(101)-oriented Zn$_2$SnGeP$_4$ surface (I-4), Zn-terminated, with P beneath, from the bulk band edges by r²SCAN → electron affinity χ 3.77 eV
Ba3Sr4O7 (Immm), (011) surface, ending in half a plane of O over Sr, O, Sr, O and Ba, from the bulk band edges by HSE06 → electron affinity χ 0.39 eV